Computed values

Pb2ZrSnO6 in No. 160 by DFT-PBE (remark: doubtful) -> hole mass (harmonic mean over directions) 1.855 m_e
SiGe5N8 in Cc, -2.4% biaxial strain in the (001) plane by DFT-r2SCAN (remark: doubtful) -> hole mass (harmonic mean over directions) 1.795 m_e
wurtzite magnesium telluride, -0.5% biaxial strain in the (0001) plane by revPBE -> hole mass (harmonic mean over directions) 0.485 m_e, energy relative to the unstrained cell -0.330 meV/atom, mean in-plane stress, positive in tension -0.281 GPa
CdHg2Zn2S5 in No. 44, +0.75% biaxial strain in the (010) plane by PBE+D3(BJ) -> hole mass (harmonic mean over directions) 0.225 m_e
GaAlAsSb in No. 156 by DFT-PBEsol -> hole mass (harmonic mean over directions) 0.120 m_e, shear modulus (Hill average) 34.11 GPa, Young's modulus (Hill average) 86.19 GPa, elastic constant C11 112.2 GPa, elastic constant C12 40.87 GPa, elastic constant C13 28.26 GPa
Mg2SnSiN4 in No. 82 by vdW-DF-cx -> hole mass (harmonic mean over directions) 1.058 m_e
Sn3SSe5, isolated sheet by revPBE -> hole mass (harmonic mean over directions) 0.399 m_e
stannic oxide in No. 227 by DFT-PBEsol (remark: doubtful) -> hole mass (harmonic mean over directions) 3.394 m_e
Tl2CdSnTe4 in No. 121, +1.5% uniaxial strain along [110] by DFT-PBE -> hole mass (harmonic mean over directions) 0.462 m_e, energy relative to the unstrained cell 0.542 meV/atom, uniaxial stress, positive in tension 0.367 GPa
KCO2 in Pbam, +3% shear strain between [010] and [001] by revPBE (remark: doubtful) -> hole mass (harmonic mean over directions) 3.237 m_e
bismuth antimonate in No. 14 by DFT-PBEsol -> hole mass (harmonic mean over directions) 1.222 m_e
MgZn2O3 in No. 36, -3% uniaxial strain along [010] by DFT-PBEsol (remark: doubtful) -> hole mass (harmonic mean over directions) 0.801 m_e
lead zirconate titanate 50/50 in No. 99 by DFT-PBEsol -> hole mass (harmonic mean over directions) 0.505 m_e
sodium bromide in No. 63 by DFT-PBE -> hole mass (harmonic mean over directions) 1.311 m_e
BeSc2P2S in P-6m2, at 3 GPa by DFT-r2SCAN -> hole mass (harmonic mean over directions) 0.403 m_e
laurionite (HPbOCl), +6.75% shear strain between [001] and [010] by GLLB-SC (remark: doubtful) -> hole mass (harmonic mean over directions) 1.609 m_e